PBEsol run on InGa4P3As2 [Cm], (010) surface, 4.0 Å film finished: γ_surf = 0.6 J/m²
EAM (force field) run on CoAg₂Cu [Ama2, orthorhombic] (remark: without LO-TO splitting) finished: top zone-centre optical mode = 215 cm-1
PBEsol run on Ge₃SSeTe [P3m1, trigonal] finished: cell volume per atom = 22 Å^3/atom
HSE06@PBE run on Ag2AlGaAs2I2 [C2] finished: theoretical VBM–CBM gap = 1.4 eV
AM05 run on γ-P₃N₅ (remark: doubtful) finished: hole effective mass m_h* harmonically averaged over directions = 0.998 m_e
PBEsol run on ordered AlP₀.₅As₀.₅ [R3m, rhombohedral], Ge at the Al position (Ge_Al) (next to 1 As and 3 P), in-plane biaxial strain of -1.2%, (0001) orientation (pseudocubic {111}), 1-in-14 substitution finished: cell length a = 3.894 angstrom, c-axis lattice parameter = 19.52 angstrom, mean distance between the dopant and its 4 nearest neighbours = 2.431 angstrom, change in average atomic volume = 0.366 %
PBEsol run on K₂BiAsSnS₆ [P3, trigonal] (remark: doubtful) finished: average electron effective mass = 0.68 m_e
PET-OMAD-S (machine-learned potential) run on WMo₃STe₇ [Pm, monoclinic], Cl at the S position (Cl_S), 1 in every 4 substituted (remark: doubtful: it includes the strain energy of another functional's geometry) finished: substitution energy E_sub = 0.5 eV
MACE-MPA-0 (machine-learned potential) run on (111) Co₃Au surface [Pm3̄m, cubic], slab thickness = 8.4 Å finished: γ_surf = 1.4 J/m²
PET-OMat-S (machine-learned potential) run on MgCdZnO₃ [P3m1, trigonal], neutral Cd on the Zn site (Cd_Zn), vs. pure elements, 24 atoms/cell finished: formation enthalpy = 1.0 eV
LDA run on In₂GaAlO₆ [Cm, monoclinic], neutral Al on the In site (Al_In) (6-fold site), vs. pure elements, 30 atoms/cell (remark: doubtful: it includes the strain energy of another functional's geometry) finished: formation enthalpy = -3.1 eV
PBE run on ordered Cd₀.₂₅Zn₀.₇₅O [Cm, monoclinic], Y at the Zn position (Y_Zn) (site 5 of 6), 1 in every 12 substituted finished: substitution energy E_sub = -4.2 eV